When the barium calcium hydride BaCaH₄ [#11] is calculated with PBE0, the calculated Eg^dir is 4.70 eV, the volumetric mass density is 3.32 g/cm^3 and the energy above the lowest-energy combination of other phases is 43 meV/atom.
When Cs7SbTe2 [P21/m] is calculated with HSE06 hybrid DFT, the calculated Eg^dir is 1.17 eV and the calculated SOC-corrected band gap is 0.95 eV.